Calculated properties

| Compound | Space group | Method | Single-crystal elastic constant C33 [GPa] | Single-crystal elastic constant C44 [GPa] | VRH Poisson's ratio | Longitudinal wave velocity of the polycrystalline aggregate [km s⁻¹] | Speed of sound (shear waves, polycrystal) [km s⁻¹] | Elastic Debye temperature θD [K] |
|---|---|---|---|---|---|---|---|---|
| Pt2Zr2O | P4/mmm | LDA | 346.4 | 59.36 | 0.369 | 4.809 | 2.193 | 296.8 |